Simulation summary

FeCl₂ [#58], transition: Néel
functional: r²SCAN
energy of disordered spins above the order: 26 meV per spin
share of their size that disordered spins keep: 101 %
change of pressure as the spins disorder: 0.3 GPa

MgBe₂F₆ [#121]
functional: GGA-PBE
formation energy: -3.30 eV/atom

NeFeF3 [Pm-3m]
functional: r²SCAN+U fit to orders
magnon bandwidth by the fit to orders: 65 meV
Curie-Weiss temperature by the fit to orders: -686 K
magnon speed by the fit to orders: 21.7 km/s
mean-field Néel temperature by the fit to orders: 629 K

RbAgO [I4/mmm]
functional: HSE06
calculated least direct gap: 2.85 eV